Simulation summary

We ran DFT (LDA) on C6Al2Cl10N2S4 [P-1, no. 2] (at 0.5 gigapascals) and found that its mean electron effective mass is 1.70 m_e.

When SnZn7S7Se [P3m1, no. 156] is calculated with DFT-PBEsol (remark: doubtful: the gap is so narrow that the bands may be inverted), the mean electron effective mass is 0.87 m_e.